When the band of the umbrella of CH3 bonded to O (mixed with the antisymmetric deformation of CH3 bonded to O; 3 modes per cell) at the reacting site after the step O-H* + Si(nPr)(OMe)3 → O-Si(nPr)(OMe)2* + MeOH on Q³ α-cristobalite SiO2(101) surface (4.9 SiOH nm⁻²) (1.6 nm² cell) is calculated with r2SCAN+rVV10 (remark: the product may have lower forms), the fraction of the band's vibrational character from the assigned motion is 60 %. When the band of the skeletal bend at N bonded to two C and Hf (mixed with the skeletal bend at Hf bonded to three N and O; rock of CH3 bonded to C; 2 modes per cell) at the reacting site after the step O-H* + Hf(NEtMe)4 → O-Hf(NEtMe)3* + HNEtMe on Ge(100)-(2×1), with one OH and one H on each dimer, and every OH on the same side of the row (1.3 nm² cell) is calculated with r2SCAN+rVV10 (remark: the product may have lower forms), the fraction of the band's vibrational character from the assigned motion is 32 %. When the band of the wag of CH2 bonded to C and S (mixed with the rock of CH3 bonded to C; one mode per cell) at the reacting site after the step EtSH → SEt* + H* (EtSH dissociates at a bond to H) on clean Mo(110) (1.1 nm² cell) is calculated with r2SCAN+rVV10 (remark: the product may have lower forms), the fraction of the band's vibrational character from the assigned motion is 69 %. When the band of the rock of CH3 bonded to C (mixed with the rock of CH2 bonded to C and N; the highest in wavenumber of 4 such; one mode per cell) at the reacting site after the step Si-H* + Hf(NEtMe)4 → Si-Hf(NEtMe)3* + HNEtMe on H-saturated Si(100)-2×1 (two H per dimer, one on each Si) (1.2 nm² cell) is calculated with r2SCAN+rVV10 (remark: the product may have lower forms), the fraction of the band's vibrational character from the assigned motion is 22 %. We ran r2SCAN+rVV10 on the band of the bend of NH bonded to Hf and Si (one mode per cell) at the reacting site after the step N-H* + Hf(NEtMe)4 → N-Hf(NEtMe)3* + HNEtMe on β-Si3N4(0001) with surface densities of 6.0 nm⁻² for NH2 and 6.0 nm⁻² for NH (1.5 nm² cell) (remark: the product may have lower forms) and found that its fraction of the band's vibrational character from the assigned motion is 60 %. When the band of the Hf-F stretch of F bonded to three Hf (mixed with the skeletal bend at Hf bonded to five F and four O; skeletal bend at Hf bonded to four F and three O; 5 modes per cell) on fluorinated monoclinic HfO2(-111), with 18.3 F per nm² (1.3 nm² cell) is calculated with r2SCAN+rVV10 (remark: less sure, as it couples to atoms that were held), the fraction of the band's vibrational character from the assigned motion is 60 %. When the band of the wag of SiH2 bonded to two Si (mixed with the twist of SiH2 bonded to two Si; one mode per cell) at the reacting site after the step Si2H6(g) → Si2H5* + H* (at the two atoms of one dimer (bare Si and bare Si)) on clean Si0.25Ge0.75(001)-2×1 (2.5 nm² cell) is calculated with r2SCAN+rVV10 (remark: the product may have lower forms), the fraction of the band's vibrational character from the assigned motion is 48 %. When the band of the scissor of NH2 bonded to Al (mixed with the scissor of NH2 bonded to Al and Mo; 5 modes per cell) at the reacting site after the step N-H* + MoO2Cl2 → N-MoO2Cl* + HCl on AlN(10-10), with one NH2 on each top Al and one H on each top N (0.9 nm² cell) is calculated with r2SCAN+rVV10 (remark: the product may have lower forms), the fraction of the band's vibrational character from the assigned motion is 77 %. When the band of the rock of CH3 bonded to Si (mixed with the antisymmetric Si-C stretch of CH3 bonded to Si; the 3rd highest in wavenumber of 3 such; 2 modes per cell) at the reacting site after the step O-H* + SiMe3(NMe2) → O-SiMe3* + HNMe2 on 4H-SiC(0001) passivated with one OH group per surface silicon (1.0 nm² cell) is calculated with r2SCAN+rVV10 (remark: an idealized termination; the product may have lower forms), the fraction of the band's vibrational character from the assigned motion is 62 %. When the band of the up-and-down vibration of H bonded to three Co (mixed with the in-plane vibration of H bonded to three Co; 16 modes per cell) on Co(0001), with a full layer of H in fcc hollows (0.8 nm² cell) is calculated with r2SCAN+rVV10, the fraction of the band's vibrational character from the assigned motion is 78 %. When the band of the bend of CH bonded to two C and Hf (mixed with the C-C stretch of CH bonded to two C; the 3rd highest in wavenumber of 8 such; one mode per cell) at the reacting site after the step O-H* + Hf(MeCp)2Me(OMe) → O-Hf(MeCp)2(OMe)* + CH4 on hydroxylated (0001) surface of α-Al2O3 at a bridging OH coverage of 15.3 nm⁻² (1.4 nm² cell) is calculated with r2SCAN+rVV10 (remark: the product may have lower forms), the fraction of the band's vibrational character from the assigned motion is 43 %. When the band of the bend of GaH bonded to three N (mixed with the skeletal bend at NH bonded to three Ga; one mode per cell) at the reacting site before the step H* + H* → H2(g) (at two bonded surface atoms (Ga-H and N-H)) on otherwise clean GaN(10-10) (1.3 nm² cell) is calculated with r2SCAN+rVV10, the fraction of the band's vibrational character from the assigned motion is 53 %. We ran r2SCAN+rVV10 on the band of the rock of CH3 bonded to Si (mixed with the antisymmetric Si-C stretch of CH3 bonded to Si; the 3rd highest in wavenumber of 3 such; 3 modes per cell) at the reacting site after the step Si-H* + SiMe3(NMe2) → Si-SiMe3* + HNMe2 on H-passivated Si0.5Ge0.5(100)-2×1 surface with one H atom per dimer atom (1.2 nm² cell) (remark: one random arrangement of the alloy; the product may have lower forms) and found that its fraction of the band's vibrational character from the assigned motion is 66 %. When the band of the skeletal bend at Mo bonded to Cl and four O (mixed with the Zn-O stretch of O bonded to Mo and Zn; the higher in wavenumber of 2 such; one mode per cell) at the reacting site after the step O-H* + MoO2Cl2 → O-MoO2Cl* + HCl on hydroxylated (0001)-oriented wurtzite ZnO surface with 5.6 × 10¹⁴ bridging OH/cm² (1.1 nm² cell) is calculated with r2SCAN+rVV10 (remark: the slab has an unscreened polarization field; the product may have lower forms), the fraction of the band's vibrational character from the assigned motion is 49 %.